[DD-PBE0 on HSE06 geometries] sapphire (Al₂O₃), (V_O + V_O) complex, charge +1, spin 1/2, about Ci symmetry, nucleus: Al with 5 O at 1.84 to 1.95 Å, with the most spin, mean of 2 alike: ²⁷Al quadrupolar coupling constant = 7.04 MHz, ∫(ρ↑ − ρ↓) dV over the atom's Voronoi cell = 0.174 electrons
[PBEsol on HSE06 geometries] wurtzite AlN (P63mc), C on Al's site, charge 0, spin 1/2, about Cs symmetry, nucleus: Al with 4 N at 1.85 to 1.99 Å, 3.06 Å from the atom with the most spin, mean of 2 alike: ²⁷Al quadrupolar coupling constant = 6.90 MHz, ∫(ρ↑ − ρ↓) dV over the atom's Voronoi cell = 0.014 electrons